rev-vdW-DF2 predicts that the reaction Mo((CH3)3CN)2* → Mo(CH3C(CH2)(CH3)N)((CH3)3CN)* + H* on Mo(110) (remark: this method puts whole depositions too far uphill; a ligand is bound by another atom than usual) has a reaction energy at infinite separation of the adsorbed species of -0.70 eV.
r2SCAN with half a core hole predicts that an O atom (neighbours Ga at 1.90 Å (which has 4 O), In at 2.13 Å (5 O), In at 2.14 Å (5 O); 2.67 Å from the defect) at an O vacancy (charge 0; the missing O was bonded to 1 In, 1 Ga and 1 Zn; nearest metals In at 1.8 Å, Zn at 1.9 Å, Ga at 2.3 Å, In at 2.9 Å and In at 3.5 Å) in amorphous InGaZnO4 (spectrum broadened by 1 eV, photon energies calibrated using the experimental ZnO peak) (remark: such values missed their lab check; a learned potential made the glass) has an O K-edge absorption threshold (taken at a cross-section of 0.25 Mb) of 531.40 eV, a centre of gravity of the oxygen K-edge X-ray absorption spectrum over 528–548 eV of 538.59 eV, a position of the 1st of 4 absorption peaks at the O K edge of 532.9 eV, an energy of the 2nd of 4 peaks in the O K-edge XANES of 536.3 eV, a hν at O K-edge XAS peak 3 of 4 of 542.8 eV and a 4th peak energy in O K-XANES (of 4 peaks) of 547.1 eV.